{"compound": "CaLi4Sb2", "space_group": "P63/mmc", "method": "r²SCAN", "magnetic moment [Bohr magnetons per atom]": 0.00}
{"compound": "CdCuCsS2", "space_group": "I-4m2", "method": "r2SCAN+rVV10", "magnetic moment [Bohr magnetons per atom]": 0.00}
{"compound": "cubic spinel Zn2GeO4", "space_group": "Fd-3m", "method": "HSE06", "magnetic moment [Bohr magnetons per atom]": 0.00}
{"compound": "SnV3", "space_group": "Cmcm", "method": "r²SCAN", "magnetic moment [Bohr magnetons per atom]": 0.14}
{"compound": "PdSb6P", "space_group": "R-3m", "method": "LDA", "magnetic moment [Bohr magnetons per atom]": 0.00}
{"compound": "LiAuZn2", "space_group": "Fm-3m", "method": "r²SCAN", "magnetic moment [Bohr magnetons per atom]": 0.00}
{"compound": "In2BF5", "space_group": "C2/m", "method": "r²SCAN", "magnetic moment [Bohr magnetons per atom]": 0.00}
{"compound": "BiLi2SeBr3", "space_group": "R3m", "method": "optB86b-vdW", "magnetic moment [Bohr magnetons per atom]": 0.00}
{"compound": "Tl3AsS3", "space_group": "R3m", "method": "r2SCAN+rVV10", "magnetic moment [Bohr magnetons per atom]": 0.00}
{"compound": "BiRhDy", "space_group": "P-62m", "method": "PBEsol", "remark": "4f moments left out", "magnetic moment [Bohr magnetons per atom]": 0.00}
{"compound": "Sn3Sr", "space_group": "P4mm", "method": "r²SCAN", "magnetic moment [Bohr magnetons per atom]": 0.00}
{"compound": "HfCsF5", "space_group": "Pnma", "method": "r²SCAN", "magnetic moment [Bohr magnetons per atom]": 0.00}